Computed values

Formula; Space group; System; Method; Remark; Result
amorphous ternary oxide containing indium and gallium in a mole ratio of 1 to 1; -; "O atom (neighbours Ga at 1.84 Å (which has 4 O), In at 2.09 Å (4 O), In at 2.15 Å (6 O); 3.58 Å from the defect) at an O vacancy holding one H (charge -1; as H on metal; the missing O was bonded to 4 In; nearest metals In at 2.0 Å, In at 2.1 Å, In at 2.3 Å, In at 2.4 Å and In at 3.8 Å)"; r2SCAN; "not checked against measurements; a learned potential made the glass; it may ionize in a larger cell; metals trap two of the electrons, and in HSE06 such forms are almost never as stable as charge +1; without the cell's charged background, about 0.2 eV higher per unit of positive charge; with the core hole its sign may differ"; "O 1s binding energy shift without final-state effects, relative to the O average in the defect-free film 0.08 eV; ΔE_B(O 1s, initial state) with respect to the same site in the defect-free cell -0.35 eV"
the reaction MoO2Br2* + Si* → MoO2Br* + SiBr* on Si-terminated Mo3Si(110) precovered with 17.7 Si per nm²; -; 1.35 nm² cell; harmonic transition-state theory on rev-vdW-DF2; "this method missed its lab check on clean surfaces' barriers; the surface itself rearranges; the layer rearranges into a higher form than its reference, and a lower one may exist; the search may have missed a lower arrangement of the layer; a lower path, on which other bonds change too, may exist"; log10 of the site-normalized backward rate constant in s⁻¹ at unit coverages, 300 °C 4.7
free-standing puckered GeS ML with Si at one Ge site; -; -; HSE06; such sites, shapes and spins missed their lab check; "net spin polarization N_↑ − N_↓ in the +2 charge state 0.0 Bohr magnetons; minimum Si–S distance for defect charge +2 2.05 angstrom; Bader partial charge on the Si atom, cell charge +2 2.39 e; net spin polarization N_↑ − N_↓ in the +1 charge state 1 Bohr magnetons; minimum Si–S distance for defect charge +1 2.15 angstrom; Bader partial charge on the Si atom, cell charge +1 1.96 e"
In-Ga-Zn oxide (amorphous, 2:3:1 metal atomic ratio); -; "In atom (neighbours O at 2.11, 2.13, 2.14, 2.18 and 2.23 Å; nearest metal Ga at 2.95 Å; 4.95 Å from the defect) at an O vacancy with one H 2.3 Å away (charge 0; as H on metal; the missing O was bonded to 2 Ga and 1 Zn; the metals nearest to the vacant site are Ga at 1.6 Å, Zn at 2.6 Å, Ga at 2.9 Å, Zn at 3.4 Å and Ga at 3.4 Å)"; r2SCAN; "not checked against measurements; a learned potential made the glass; this method's Ga and In couplings were 30 to 70% too small in two measured radicals; the isotropic part lacks core polarization; this form is never the stable one in HSE06"; "a_iso(¹¹⁵In) 296 MHz; smallest-magnitude principal value of the ¹¹⁵In hyperfine tensor 291 MHz; principal ¹¹⁵In hyperfine coupling constant of intermediate magnitude 292 MHz; ¹¹⁵In hyperfine interaction along the principal axis of strongest coupling 306 MHz"
Si-H bond oxidation by H2SO5 in aqueous solution (Si cluster model Si(SiH3)2(OH)-H); -; stepwise oxidation mechanism, with 3 additional explicit waters, etchant as a preformed complex at 1 M; ωB97M-V/SMD//B3LYP-D4; this method missed its lab check; "complexation free energy at 25 °C (reactant complex minus separated reactants) 17.6 kJ mol⁻¹; Gibbs activation energy ΔG‡ of TS1 measured from the separate reactants (2 H transfers with formation of the Si-O bond, 25 °C) 59.8 kJ mol⁻¹; relative Gibbs energy of the intermediate adduct (25 °C, separated reactants taken as zero) 36.5 kJ mol⁻¹; ΔG(TS2) relative to separated reactants at 25 °C, H–O forms, Si–H breaks, O–O breaks and 2 H transfers 119.4 kJ mol⁻¹; Gibbs free energy of the product complex relative to the separated reactants at 25 °C -427.5 kJ mol⁻¹"
AlN; -; Sr-for-Al substitution, net magnetization 1 μB (q = 0), 0 μB (q = -1); r2SCAN; -; "mass-weighted displacement ΔQ between charge states 0 and -1 2.14 amu^½ Å; largest single-atom relaxation between charge states 0 and -1 0.17 angstrom"
rs-Zn0.67Mg0.33O with 4.17% La and 2.08% charge-compensating vacancies on the cation sites; -; relaxed lattice parameters and positions (zero stress), one Zn29Mg16La2O48 SQS, no configurational averaging; HSE06 on r²SCAN+rVV10 geometries; this method missed its lab check; calculated energy band gap (counting any defect levels) 3.55 eV
bare Si0.5Ge0.5(100), with buckled dimers (p(2×2)); -; one impact of a neutral 50 eV Ar atom, incident along the normal, aimed at a point 0.1 Å from the highest atom, which is Ge, on a line that passes 0.09 Å from Ge at the top and 1.84 Å from Ge 1.7 Å below the top, slab at 0 K, depths below the host's highest atom, negative above it; r²SCAN molecular dynamics; one trajectory, not a mean; "slab KE at t = 33.7 fs 43.34 eV; slab KE at t = 47.3 fs 39.33 eV; slab KE at t = 89 fs 33.43 eV; slab KE at t = 466.4 fs 3.49 eV"
gaseous GeMe3(StBu); -; name: (tert-butanethiolato)trimethylgermane; G0W0@ωB97X-D3(BJ)//ωB97X-D3(BJ); -; "binding energy of occupied level 13 counted down from the HOMO, degenerate levels counted once 16.2 eV; binding energy of occupied level 14 counted down from the HOMO, degenerate levels counted once 17.9 eV"
alpha-quartz SiO2; -; F interstitial, net magnetization 1 μB (q = 0), 0 μB (q = -1); DD-r²SCAN + one-dimensional multiphonon theory with HSE06 coupling; "from an extrapolated curve; depends on where the coupling is taken; such values missed their lab check badly, and real capture can be far faster"; hole trapping cross-section at 300 K, direct multiphonon mechanism, trap charge -1 before capture 1.6e-19 cm²
monoclinic ZrO2; P21/c; Os on Zr's site, charge 0, spin 1, about C1 symmetry, nucleus: Zr with 7 O at 2.05 to 2.26 Å, 3.19 Å from the atom with the most spin; PBEsol on HSE06 geometries; "hardly checked against measurements for such a metal; the isotropic part lacks core polarization"; ⁹¹Zr anisotropic hyperfine coupling constant b (A∥ = a + 2b) -0.95 MHz
aqueous-phase Si–O bond scission by H3PO4 + H3O⁺ in the SiO2 model cluster Si(OH)3-OSiH3; -; 3 additional explicit water molecules, 1 M preassociated etchant, associative pathway; ωB97M-V/SMD//B3LYP-D4; this method missed its lab check; electronic energy change from the isolated reactants to the product complex -34.2 kJ mol⁻¹
adsorbate-free β-phase Ga2O3(010); -; ordered monolayer of the amine C18H39N (R-NH2 → RNH2*, R = octadecyl), molecules packed at 2.91 per nm², 2 to a cell; r²SCAN+rVV10 on rev-vdW-DF2 geometries; "this kind of calculation missed its lab check; such changes were mostly too negative; includes a rearrangement of the surface"; work function change upon coating (vacuum level shift, no band bending) -1.75 eV
single Sc atom on freestanding 1H-MoSe2 monolayer with two adjacent Se column vacancies (four Se atoms missing); -; at its energetically most favourable site; r²SCAN+rVV10; -; "absolute out-of-plane displacement from the sheet mid-plane 2.05 angstrom; q_Bader(Sc) 1.57 e; Hirshfeld magnetic moment of Sc 0.02 Bohr magnetons; total spin magnetic moment 1 Bohr magnetons; nearest-neighbor Sc–Se distance 2.57 angstrom; nearest-neighbor Sc–Mo distance 2.75 angstrom"
amorphous HfO2 with 6.7 F per nm²; -; "surface Hf atom (bonded to 7 O, and to F of the adsorbate; 3.7 Å below the adsorbate-free surface's top heavy atom) beside intact adsorbed ClF3, coverage 0.84 per nm²"; HSE06 ΔSCF on r²SCAN+rVV10 geometries; "its lab check passed, but had no case like this; one small patch, and a learned potential made the glass; the surface is metastable, as it has a lower form; partly dissociated, with a bond stretched by over 18%; at best metastable, as a reacted form is lower; less sure for a transition metal in a compound"; Hf 4f7/2 core-level shift with respect to the substrate line 0.62 eV
HCOO* dissociation to HCO* + O* at the (111) surface of platinum; -; -; harmonic transition-state theory on r²SCAN+rVV10//rev-vdW-DF2; the same calculation in rev-vdW-DF2 missed its lab check on barriers; "log10 of the rate constant of the forward reaction in s⁻¹ at 200 °C -3.7; log10 of the rate constant of the forward reaction in s⁻¹ at 300 °C -0.8; log10 of the rate constant of the forward reaction in s⁻¹ at 400 °C 1.2; log10 of the site-normalized backward rate constant in s⁻¹ at unit coverages, 300 °C 4.1"